DFT results

| formula | system | theory | remark | number of Bader electrons that the electrode gains from the defect | Bader charge of the H atom [e] |
|---|---|---|---|---|---|
| H_O in orthorhombic Hf0.5Zr0.5O2 between TiN(111) electrodes with 5.6 extra O per nm² | distance to the outermost electrode plane 1.9 Å, interface 1, neighbours: 2 Hf, 3 Ti, sheet density 6.3×10¹³ cm⁻² | HSE06 | one site in one model; run without spin | 0.20 | -0.69 |